reaction Ir(CH2CHCHCH2)(Cp)* + H* → Ir(CH2CHCHCH2)* + CpH* on Ir(211) precovered with 5.5 H per nm², slab cell with a surface area of 1.82 nm² by harmonic transition-state theory on RPBE//rev-vdW-DF2 (remark: the barrier may be far too high, as the path may not begin at the reactant's lowest pose; the barrier may be too low, as DFT didn't follow the whole path; a lower path may have been missed; DFT didn't follow the whole path; the saddle is mainly another motion than the bond's breaking; may be too fast, as any rise to the separated fragments isn't counted) → log10(k$_f$/s⁻¹) at 200 °C, per site at unit coverages -12.0, log10(k$_f$/s⁻¹) at 300 °C, per site at unit coverages -7.7, log10(k$_f$/s⁻¹) at 400 °C, per site at unit coverages -4.7
conversion of adsorbed CH$_3$CH$_2$I to adsorbed C$_2$H$_5$ plus adsorbed iodine on Ru(0001) covered beforehand by 0.6 p-cymene per nm², 1.59 nm² cell, cymene: p-cymene by r2SCAN+rVV10//rev-vdW-DF2 (remark: the same calculation in rev-vdW-DF2 missed its lab check on clean surfaces' barriers) → transition-state energy relative to the adsorbed reactant 0.41 eV, activation barrier for the back reaction starting from separately adsorbed products 2.14 eV
gas-phase oxygen atom transfer reaction RhH(CO)$_3$ + N$_2$O → RhH(O)(CO)$_3$ + N$_2$ by r2SCAN-D4//ωB97X-D3(BJ) (remark: the same calculation in ωB97M-V missed its lab check on transition metals' reaction enthalpies; a species has a lower, rearranged form) → reaction enthalpy ΔH$_r$ (298 K) 10.7 kJ mol⁻¹
hexagonal pentatitanium trisilicide (Ti$_5$Si$_3$) [P6$_3$/mcm], Cd diffusion by exchange with a vacancy, substitutional on the Ti site, paired with a Ti vacancy, chemical potentials limited by the elemental phases or spontaneous vacancy formation, competing compounds neglected by PBEsol on r2SCAN geometries (remark: the same calculation in r2SCAN missed its lab check; an upper bound; diffusion in real samples may be far faster) → E$_a$ for diffusion, equilibrium c$_v$, Ti-rich 5.48 eV, E$_a$ for diffusion, equilibrium c$_v$, Si-rich 4.14 eV
monoclinic HfO2 [P21/c], Nb on Hf's site next to Si on Hf's site, charge 0, spin 1/2, about C1 symmetry, nucleus: O with 3 Hf at 2.11 to 2.24 Å and 1 Nb at 2.21 Å, 2.21 Å from the atom with the most spin by PBEsol on HSE06 geometries → isotropic hyperfine parameter a for ¹⁷O 1.02 MHz, anisotropic part b of the ¹⁷O hyperfine interaction (A∥ = a$_{iso}$ + 2b) -3.94 MHz, ¹⁷O C$_Q$ -1.21 MHz, spin density integrated over the atom's Voronoi cell 0.035 electrons
luzonite Ga$_3$AlAs$_4$, Y replacing Ga, chemically ordered alloy by hybrid DFT (HSE06) → only stable charge state 0.00 e
amorphous Ga-Zn mixed oxide with a molar Ga-to-Zn ratio of 5:1, O atom (bonded to 2 Ga and 1 Zn; 3.31 Å from the defect) at an O vacancy (charge 0; the missing O was bonded to 3 Ga; nearest metals Ga at 1.5 Å, Ga at 1.5 Å, Ga at 2.4 Å, Ga at 2.9 Å and Ga at 3.3 Å) by LAK on r2SCAN geometries (remark: such values missed their lab check; a learned potential made the glass) → oxygen-17 quadrupolar coupling C_Q 4.49 MHz
hydroxylated (-111) surface of monoclinic ZrO$_2$ with 4.5 bridging OH groups per nm², Cl atom (bonded to Al, and to Zr of the surface) of intact adsorbed AlCl3, coverage 0.75 × 10¹⁴ cm⁻² by r2SCAN ΔSCF on r2SCAN+rVV10 geometries (remark: its lab check passed, but had no case like this; a bond of the surface opens) → E$_B$(Cl 2p3/2) (adsorbate-free surface E$_{vac}$ = 0, calibrated to one experimental line) 203.52 eV